* Si (silicon) (space group No. 227), interstitial boron atom at a 90° Shockley partial dislocation, Burgers vector 1/6⟨112⟩, line along ⟨110⟩, glide plane (111), core structure: glide set, with the double-period reconstruction, one defect per 15.4 Å of line: HSE06 on r2SCAN geometries (remark: the same calculation in r2SCAN missed its lab check; the core shifts or is rebuilt, so it depends on the defects' spacing) dislocation binding energy with the Fermi level at the middle of the band gap, positive if attractive, defect charge +1 in the bulk and 0 at the dislocation core 1.94 eV, E_b to the dislocation (q = -1, E_b > 0 attractive) 2.39 eV
* Rh (rhodium) (space group No. 225), self-supporting film (orientation (100), thickness 0.76 nm), 4 atomic layers thick, top surface covered by an ordered oxygen overlayer at 6.9 atoms nm⁻²: r²SCAN density of states at the Fermi energy per conductor atom 1.66 states/(eV atom)
* the gas-phase reaction Ga(iPr)Cl2 → GaHCl2 + propene: transition-state theory on r2SCAN-D4//PBE0-D3(BJ) (remark: not checked against measurements) log10 of the high-pressure-limit rate constant in s⁻¹ at 200 °C -7.6, log10 of the high-pressure-limit rate constant in s⁻¹ at 300 °C -4.0, log10 of the high-pressure-limit rate constant in s⁻¹ at 400 °C -1.4
* wurtzite GaN co-doped with Ca (12.5% of cation sites) and Zr (12.5% of cation sites), stress-free, Ga36Ca6Zr6N48 SQS supercell, one configuration, monodomain: r2SCAN+rVV10 (remark: not checked against measurements) elastic modulus C11 267 GPa, elastic modulus C12 132 GPa, elastic modulus C13 111 GPa, elastic modulus C33 244 GPa, elastic modulus C44 72 GPa
* Cu (copper) (space group No. 225), self-supporting film (orientation (111), thickness 1.45 nm), number of atomic layers: 7, T: 300 K, transport axis: [10-1]: r²SCAN (remark: not checked against measurements) ballistic conductance per unit width G/W 22.7 G₀/nm, ballistic electrical conductance divided by cross-section area 1.22 ×10¹⁵ S/m², conductance per unit cross section relative to bulk in the ballistic limit 1.04, conductivity relative to bulk at the same constant relaxation time 0.967
* amorphous InGaZnO_x (In/Ga/Zn molar ratio 2/1/2), O atom (bonded to 1 In and 3 Zn at 1.92 to 2.07 Å), pristine, quenched model 1: LAK on r2SCAN geometries (remark: such values missed their lab check; a learned potential made the glass; the sign means little, as η is near 1) C_Q(¹⁷O) -1.38 MHz
* Ga-doped polar orthorhombic Hf0.5Zr0.5O2 (Pca2₁) with Ga on 6.25% of cation sites and charge-compensating vacancies on 1.56% of O sites, (111) growth plane, -1% biaxial strain, disorder represented by a single quasi-random Hf15Zr15Ga2O63 supercell: r2SCAN+rVV10 effective number of nearest neighbors of Ga 4.9, average bond length of Ga 1.953 Å, effective number of nearest neighbors of Hf 6.7, average bond length of Hf 2.122 Å, effective number of nearest neighbors of Zr 6.5, average bond length of Zr 2.130 Å
* fluorinated wurtzite ZnO(10-10), with 11.9 F per nm², Mo atom (in ClMoO2; bonded to 2 O and Cl, and to O and F of the surface) of reacted MoO2Cl2 (split into ClMoO2 (on F, O and Zn) and Cl (on Zn)), θ = 0.75 nm⁻²: r2SCAN ΔSCF on r2SCAN+rVV10 geometries (remark: not checked against measurements; the surface is metastable, as it has a lower form; other products may be lower; functionals disagree widely; less sure for a transition metal in a compound) initial-state Mo 3d5/2 binding-energy shift vs. Mo bound to 2 O and 2 Cl in MoO2Cl2(g) 1.27 eV
* anatase TiO2 with 1 Sr for Ti and 2 interstitial H in 16 formula units, lowest arrangement found, stress-free, space group C2, the ideal anatase cell's axes a ≤ b: GGA-PBEsol (remark: the same calculation in r2SCAN+rVV10 missed its lab check) soft phonon frequency for polarization along a 250 1/cm, b-axis soft-mode frequency 250 1/cm, soft-mode frequency ω_s in the c direction 281 1/cm, soft-mode dielectric strength normalised to the sum over all polar phonons (E ∥ a) 0.24, soft-mode fraction of the ionic dielectric constant along b 0.24, relative contribution of the soft mode to the lattice dielectric constant along c 0.16
* splitting of the silicon–nitrogen bond of Si(OH)2-NH in the Si(OH)2NH(SiH2NH)3 ring, a molecular model of silicon nitride, on reaction with H3PO4 in water, with 3 extra explicit water molecules and 1 M etchant, via an associative route: LC-ωPBE-D3(BJ)/SMD//B3LYP-D4 (remark: this method missed its lab check; ωB97M-V's Si-N barriers are far below those from measured etch rates) Δ‡G at 25 °C (greatest increase from the reactants or any preceding local minimum) 35.0 kJ/mol, log10 of the per-bond transition state theory rate in s⁻¹ at 25 °C in 1 M etchant 6.7
* Ni(111) with adsorbed C2H6: detailed balance with unit sticking on optB88-vdW//rev-vdW-DF2 (remark: the same calculation in rev-vdW-DF2 missed its lab check on binding energies) log10(k_d/s⁻¹) for desorption at 200 °C 11.0, log10(k_d/s⁻¹) for desorption at 300 °C 11.4, log10(k_d/s⁻¹) for desorption at 400 °C 11.7
* bare RuAl(110) surface, C atom (bonded to 2 H and 2 C; C-C 1.48 to 1.52 Å) of intact adsorbed Ru(EtCp)2, θ = 1.00 nm⁻²: r2SCAN ΔSCF on r2SCAN+rVV10 geometries (remark: not checked against measurements; partly dissociated, with a bond stretched by over 18%; at best metastable, as a reacted form is lower) core-level C 1s binding-energy shift (relative to C bonded to 2 H and 2 C in gaseous Ru(EtCp)2, after adding the adsorbate-free surface's work function) -0.54 eV, initial-state part of the C 1s shift (relative to C bonded to 2 H and 2 C in gaseous Ru(EtCp)2, after adding the adsorbate-free surface's work function) 1.99 eV, final-state (screening) part of the C 1s shift (relative to C bonded to 2 H and 2 C in gaseous Ru(EtCp)2, after adding the adsorbate-free surface's work function) -2.53 eV
* surface reaction SiH4_ads + I_ads → SiH3_ads + HI_ads on Si-terminated tetragonal MoSi2(112): RPBE//rev-vdW-DF2 (remark: not checked against measurements) energy change of the surface reaction, each species adsorbed on its own 0.73 eV
* the aqueous cleavage of the Si-Br bond of SiH(SiH3)2-Br (a cluster model of silicon after a halogen's etch) by OH⁻, 3 further explicit waters, etchant at 1 mol/L, direct path with no adduct: ωB97M-V/SMD//B3LYP-D4 (remark: this method missed its lab check; the change with temperature is unreliable; rough, as its top isn't a saddle) Δ‡G at 80 °C (greatest increase from the reactants or any preceding local minimum) 44.4 kJ/mol, log10 of the per-bond transition state theory rate in s⁻¹ at 80 °C in 1 M etchant 6.3
* aqueous-phase reaction of OH⁻ with Ge(GeH3)(OH)2-GeH3 (Ge cluster model) that breaks the Ge-Ge bond, with 3 extra explicit water molecules and 1 M etchant, via an associative route: ωB97M-V/SMD//B3LYP-D4 (remark: this method missed its lab check; ωB97M-V's barriers for Ge and SiGe are far above those from measured etch rates) Δ‡G at 25 °C (greatest increase from the reactants or any preceding local minimum) 74.5 kJ/mol, log10 of the per-bond transition state theory rate in s⁻¹ at 25 °C in 1 M etchant -0.3, log k_2 (Eyring, per bond, k_2 in M⁻¹ s⁻¹, 25 °C, infinite dilution) -0.3
* hydroxylated α-cristobalite SiO2(101) with 4.9 single silanols per nm², reaction O-Mo(NtBu)2(NMe2)* + H2S → O-Mo(NtBu)2(SH)* + HNMe2 (co-reactant's ligand exchange; following O-H* + Mo(NtBu)2(NMe2)2 → O-Mo(NtBu)2(NMe2)* + HNMe2; the grafted Mo is bonded to one O of the surface), 1.63 nm² supercell: HSE06-D3(BJ)//r2SCAN+rVV10 (remark: not checked against measurements) E_ads before reaction (negative = bound) -0.51 eV, E_rxn (separated products vs. separated reactants) -0.05 eV, reaction energy ΔE, separated reactants → separated products, at the most favorable site found -0.34 eV, reaction energy ΔE, separated reactants → adsorbed products (before desorption) -0.44 eV, energy of desorption of the gaseous product 0.40 eV